Simulation summary

## Pb2SSe (space group Cm)
DFT-PBE results
m_h* (harmonic average over directions): 0.403 m_0
polycrystalline shear modulus in the Voigt-Reuss-Hill approximation: 16.17 GPa
E_Hill: 40.71 GPa
Voigt-Reuss-Hill Poisson ratio ν_VRH: 0.259
polycrystalline P-wave velocity: 2.620 km/s
polycrystalline shear wave velocity: 1.495 km/s

## ordered Cd0.2Mg0.4Zn0.4Te (space group Pm, No. 6)
DFT-PBEsol results
m_h* (harmonic average over directions): 0.300 m_0
energy of mixing ΔE_mix (reference states: CdZn4Te5 and CdMg4Te5, both in space group Cm): 11.41 meV per atom

## GaInCdSe4 (space group I-4, No. 82)
DFT-PBE results
m_h* (harmonic average over directions): 0.300 m_0
polycrystalline shear modulus in the Voigt-Reuss-Hill approximation: 16.53 GPa
E_Hill: 41.45 GPa
stiffness matrix element C11: 41.36 GPa
stiffness matrix element C12: 21.67 GPa
stiffness matrix element C13: 21.02 GPa

## BiSbSTe2 (space group R3m, No. 160)
r²SCAN+D3(BJ) results
remark: doubtful: the gap is so narrow that the bands may be inverted
m_h* (harmonic average over directions): 0.082 m_0